First-principles data

According to HSE06 hybrid DFT, In₃Ni₂ (Immm, #71) (remark: without LO-TO splitting) has a top optical phonon of 223 cm⁻¹.
According to DFT-LDA, GeSeS (P2/m) (remark: without LO-TO splitting) has a top optical phonon of 349 cm⁻¹.
At the HSE06 hybrid DFT level, Ag₂CoCuN₂Pb₄ (I4/mmm, #139) (remark: without LO-TO splitting) shows a top optical phonon of 959 cm⁻¹.
At the HSE06 hybrid DFT level, Ir₂PdZr (P4/mmm, #123) (cell parameters taken from ZrIr₂Ni) (remark: without LO-TO splitting) shows a top optical phonon of 248 cm⁻¹.
According to r2SCAN meta-GGA, ClF₆K (R3̄, #148) (remark: without LO-TO splitting) has a top optical phonon of 572 cm⁻¹.
At the r2SCAN meta-GGA level, Al₃GaO₈Zn₂ (R3̄m, #166) (remark: without LO-TO splitting) shows a top optical phonon of 760 cm⁻¹.
At the r2SCAN meta-GGA level, Ca₂PdRh₃ (R3̄m, #166) (cell parameters taken from Ca₂Rh₃Ni) (remark: without LO-TO splitting) shows a top optical phonon of 305 cm⁻¹.
At the HISS level, Mo₂Si₄TaTi (Pmm2, #25) (remark: without LO-TO splitting) shows a top optical phonon of 436 cm⁻¹.
According to GGA-PBEsol, Co₂MnZn₄ (R3̄m, #166) (remark: doubtful: the cells may differ in a second way, such as a distortion that only some of them made, so their differences needn't come from the stated change; without LO-TO splitting) has a top optical phonon of 273 cm⁻¹.
At the GGA-PBEsol level, CoNiGe2Si2 (R-3m) (remark: without LO-TO splitting) shows a top optical phonon of 327 cm⁻¹.
According to MACE-MPA-0 (machine-learned potential), Au₄Sc (I4/m, #87) (remark: without LO-TO splitting) has a top optical phonon of 187 cm⁻¹.
According to GGA-PBEsol, ClLuTe (P4/nmm, #129) (remark: without LO-TO splitting) has a top optical phonon of 284 cm⁻¹.
At the GGA-PBEsol level, BaIr2Cu (R3m) (-3.6% biaxial strain in the (0001) plane, other dimensions held) (remark: without LO-TO splitting) shows a top optical phonon of 245 cm⁻¹.
According to SevenNet-0 (machine-learned potential), CdZn3Se3Te (P3m1) (+0.75% uniaxial strain along [11-20]) (remark: without LO-TO splitting) has a top optical phonon of 203 cm⁻¹.
According to vdW-DF-cx, MoPt₂Zn (P4/mmm, #123) (cell parameters taken from MoRh₂Zn) (remark: without LO-TO splitting) has a top optical phonon of 252 cm⁻¹.
According to r2SCAN meta-GGA, CuMg2GaS4 (I-4) (remark: without LO-TO splitting) has a top optical phonon of 361 cm⁻¹.